Calculated properties

bare Ru(0001), reaction C9H22NO3Si* → C9H21NO3Si + H* at a full inhibitor layer of (3-aminopropyl)triethoxysilane (bound by APTES → SiC9H22NO3* + ½ H2; 1.3 per nm²), 1.57 nm² cell by r2SCAN+rVV10 => d_TS(C–H) of the bond cleaved in the reaction 1.54 Å, d_TS(N–Ru) of the bond cleaved in the reaction 2.18 Å, d_TS(C–Ru) of the bond cleaved in the reaction 2.15 Å, shorter of the two scissile oxygen–ruthenium bond distances at the transition state 2.30 Å, oxygen–ruthenium distance in the transition state for the longer of the two such bonds broken in the reaction 2.33 Å, lower bound on the imaginary frequency of the transition state 945 cm⁻¹
bare (100) face of copper, reaction Ru(EtCp)2 → C14H17Ru* + H* (by C-H scission; Ru(EtCp)2 = bis(ethylcyclopentadienyl)ruthenium), 1.01 nm² cell by r2SCAN+rVV10 => d_TS(C–H) of the bond cleaved in the reaction 1.62 Å, lower bound on the imaginary frequency of the transition state 750 cm⁻¹, ZPE correction to E_TS (reference: separated reactants) -0.25 eV
clean NiAl (110) facet, reaction Hf(MeCp)2Me(OMe) → C14H19HfO* + H* (by C-H scission; Hf(MeCp)2Me(OMe) = methoxo(methyl)bis(methylcyclopentadienyl)hafnium), 0.92 nm² cell by r2SCAN+rVV10 => d_TS(C–H) of the bond cleaved in the reaction 1.50 Å, lower bound on the imaginary frequency of the transition state 988 cm⁻¹, ZPE correction to E_TS (reference: separated reactants) -0.13 eV
bare β-Mo2N(001), reaction SiMe3(NMe2) → C5H14NSi* + H* (by C-H scission, on the surface's metal atoms; SiMe3(NMe2) = (dimethylamino)trimethylsilane), 1.44 nm² cell by r2SCAN+rVV10 (remark: r2SCAN+rVV10's magnetism here may be an artefact; the slab has a lower form) => d_TS(C–H) of the bond cleaved in the reaction 1.48 Å, lower bound on the imaginary frequency of the transition state 1100 cm⁻¹, ZPE correction to E_TS (reference: separated reactants) -0.11 eV
bare (111) face of platinum, reaction HfCp(NMe2)3 → C11H22HfN3* + H* (by C-H scission; HfCp(NMe2)3 = (cyclopentadienyl)tris(dimethylamido)hafnium), 1.07 nm² cell by r2SCAN+rVV10 (remark: its electronic state is in doubt) => d_TS(C–H) of the bond cleaved in the reaction 1.53 Å, lower bound on the imaginary frequency of the transition state 902 cm⁻¹
clean TiN (100) facet, reaction SiMe2(C2H4CF3)(NMe2) → C7H15F3NSi* + H* (by C-H scission, on the surface's metal atoms; SiMe2(C2H4CF3)(NMe2) = (dimethylamino)dimethyl(3,3,3-trifluoropropyl)silane), 1.16 nm² cell by r2SCAN+rVV10 => d_TS(C–H) of the bond cleaved in the reaction 1.67 Å, lower bound on the imaginary frequency of the transition state 1009 cm⁻¹, ZPE correction to E_TS (reference: separated reactants) -0.13 eV
W(110) surface covered by half a monolayer of oxygen on triply coordinated sites in a (2×1) pattern, reaction Ru(EtCp)2 → C14H17Ru* + H* (by C-H scission, on the surface's metal atoms; Ru(EtCp)2 = bis(ethylcyclopentadienyl)ruthenium), 1.13 nm² cell by r2SCAN+rVV10 => d_TS(C–H) of the bond cleaved in the reaction 1.47 Å, lower bound on the imaginary frequency of the transition state 1094 cm⁻¹, ZPE correction to E_TS (reference: separated reactants) -0.16 eV
bare (110) face of tantalum, reaction Hf(NMe2)4 → C8H23HfN4* + H* (by C-H scission; Hf(NMe2)4 = tetrakis(dimethylamido)hafnium), 1.23 nm² cell by r2SCAN+rVV10 => d_TS(C–H) of the bond cleaved in the reaction 1.44 Å, lower bound on the imaginary frequency of the transition state 1097 cm⁻¹, ZPE correction to E_TS (reference: separated reactants) -0.12 eV
bare (110) face of molybdenum, reaction CoCp2 → C10H9Co* + H* (by C-H scission; CoCp2 = bis(cyclopentadienyl)cobalt), 1.12 nm² cell by r2SCAN+rVV10 (remark: crowded by its periodic images) => d_TS(C–H) of the bond cleaved in the reaction 1.58 Å, lower bound on the imaginary frequency of the transition state 995 cm⁻¹, ZPE correction to E_TS (reference: separated reactants) -0.28 eV
clean (001) surface of C54-type TiSi2, reaction Ru(EtCp)(dmpd) → C14H19Ru* + H* (by C-H scission; Ru(EtCp)(dmpd) = (2,4-dimethylpentadienyl)(ethylcyclopentadienyl)ruthenium), 1.57 nm² cell by r2SCAN+rVV10 (remark: the slab has a lower form) => d_TS(C–H) of the bond cleaved in the reaction 1.37 Å, lower bound on the imaginary frequency of the transition state 950 cm⁻¹, ZPE correction to E_TS (reference: separated reactants) -0.22 eV
uncovered cubic TaN(100) in a distorted form, reaction aniline → C6H6N* + H* (by C-H scission, on the surface's metal atoms), 1.54 nm² cell by r2SCAN+rVV10 (remark: a structure isn't fully relaxed; its electronic state is in doubt; the ideal slab's distortion is peculiar to this cell) => d_TS(C–H) of the bond cleaved in the reaction 1.47 Å, lower bound on the imaginary frequency of the transition state 817 cm⁻¹, ZPE correction to E_TS (reference: separated reactants) -0.13 eV
bare (0001) face of cobalt, reaction CCTBA → C12H9Co2O6* + H* (by C-H scission; CCTBA = dicobalt hexacarbonyl tert-butylacetylene), 1.47 nm² cell by r2SCAN+rVV10 => d_TS(C–H) of the bond cleaved in the reaction 1.48 Å, lower bound on the imaginary frequency of the transition state 866 cm⁻¹, ZPE correction to E_TS (reference: separated reactants) -0.29 eV
bare (111) face of iridium, reaction Ru(EtCp)2 → C14H17Ru* + H* (by C-H scission; Ru(EtCp)2 = bis(ethylcyclopentadienyl)ruthenium), 1.02 nm² cell by r2SCAN+rVV10 (remark: crowded by its periodic images) => d_TS(C–H) of the bond cleaved in the reaction 1.46 Å, lower bound on the imaginary frequency of the transition state 739 cm⁻¹, ZPE correction to E_TS (reference: separated reactants) -0.27 eV
bare NiSi(010) surface, indexed in Pnma with b as the shortest axis, reaction RuCp2 → C10H9Ru* + H* (by C-H scission; RuCp2 = bis(cyclopentadienyl)ruthenium), 1.13 nm² cell by r2SCAN+rVV10 (remark: crowded by its periodic images; the slab has a lower form) => d_TS(C–H) of the bond cleaved in the reaction 1.71 Å, lower bound on the imaginary frequency of the transition state 820 cm⁻¹, ZPE correction to E_TS (reference: separated reactants) -0.19 eV
bare TiC(100), reaction Ru(dmbd)(CO)3 → C9H9O3Ru* + H* (by C-H scission; Ru(dmbd)(CO)3 = tricarbonyl(2,3-dimethylbutadiene)ruthenium), 1.21 nm² cell by r2SCAN+rVV10 => d_TS(C–H) of the bond cleaved in the reaction 1.56 Å, lower bound on the imaginary frequency of the transition state 1100 cm⁻¹